Within r2SCAN meta-GGA, the bcc Mo Σ11 (332)[1-10] symmetric tilt grain boundary containing Ta (on the Mo site under the strongest compression, 1 solute/0.93 nm²) (remark: this method missed its lab check) is found to have a dopant or impurity segregation energy, bulk Mo substitutional site as zero (negative if trapped) of 0.15 eV.